Calculated properties

[ωB97M-V/SMD//B3LYP-D4] the aqueous cleavage of the Si-Ge bond of Si(OH)3-Ge(SiH3)3 (a cluster model of SiGe) by HF2⁻, 3 further explicit waters, etchant at 1 mol/L, associative path (remark: this method missed its lab check): electronic energy of the product complex relative to the isolated reactants = -155.7 kJ mol⁻¹
[ωB97M-V/SMD//B3LYP-D4] F⁻-induced Si-Ge bond rupture with NH4⁺ present in the SiH2(GeH3)-GeH3 cluster model of SiGe in aqueous media, microsolvated by 3 additional H2O, c(preassociated etchant) = 1 mol/L, associative path (remark: this method missed its lab check): electronic energy of the product complex relative to the isolated reactants = -69.8 kJ mol⁻¹
[ωB97M-V/SMD//B3LYP-D4] cleavage of the Sn-O bond in SnF3-OSi(OH)3 (a model cluster for Sn silicate) by aqueous HF, 3 extra explicit H2O, [etchant] = 1 M, incoming ligand coordinates to the metal first (remark: this method missed its lab check; includes the metal's uptake of water; the metal may hold too few waters; forms with a further bridge, which can be much lower, were left out): electronic energy of the product complex relative to the isolated reactants = -194.9 kJ mol⁻¹
[ωB97M-V/SMD//B3LYP-D4] aqueous cleavage of the Si-P bond in Si(OH)3-PH2 (cluster model of phosphorus-doped silicon) by OH⁻, 3 additional explicit water molecules, 1 M etchant, associative mechanism (remark: this method missed its lab check): electronic energy of the product complex relative to the isolated reactants = -155.1 kJ mol⁻¹
[ωB97M-V/SMD//B3LYP-D4] aqueous cleavage of the Ge-Ge bond of Ge(OGeH3)(GeH3)2-GeH3 (a cluster model of germanium under its native oxide) by water, associative pathway in pure water, 3 extra explicit H2O (remark: this method missed its lab check): electronic energy of the product complex relative to the isolated reactants = -25.9 kJ mol⁻¹
[ωB97M-V/SMD//B3LYP-D4] aqueous cleavage of the Ge-Ge bond of Ge(OH)2-Ge on an edge of a ten-atom cage cut from germanium and capped with H, as on a (100) face (a cluster model of germanium) by OH⁻, 3 additional explicit water molecules, 1 M etchant, associative mechanism (remark: this method missed its lab check): electronic energy of the product complex relative to the isolated reactants = -50.8 kJ mol⁻¹
[ωB97M-V/SMD//B3LYP-D4] breaking of the Si-Ge bond in a cluster model of SiGe, Si(GeH3)(OH)2-GeH3, on reaction with HF2⁻ in the aqueous phase, 6 additional explicit water molecules, 1 M etchant, associative mechanism (remark: this method missed its lab check): electronic energy of the product complex relative to the isolated reactants = -137.3 kJ mol⁻¹
[ωB97M-V/SMD//B3LYP-D4] the aqueous cleavage of the Si-O bond of Si(NH2)(OH)2-OSiH3 (a cluster model of silicon oxynitride) by HF2⁻ with NH4⁺, 3 further explicit waters, etchant at 1 mol/L, its parts already together, associative path (remark: this method missed its lab check): electronic energy of the product complex relative to the isolated reactants = -98.8 kJ mol⁻¹
[ωB97M-V/SMD//B3LYP-D4] the aqueous cleavage of the Si-O bond of SiF3-OSi(OH)F2 (a cluster model of SiO2) by water, 3 further explicit waters, in pure water, associative path (remark: this method missed its lab check): electronic energy of the product complex relative to the isolated reactants = -48.5 kJ mol⁻¹
[ωB97M-V/SMD//B3LYP-D4] cleavage of the Si-H bond of SiH(CH3)2-H (a cluster model of hydrogen-rich SiC or SiCO) by OH⁻ in aqueous solution, 3 additional explicit water molecules, 1 M etchant, associative mechanism (remark: this method missed its lab check): electronic energy of the product complex relative to the isolated reactants = -99.8 kJ mol⁻¹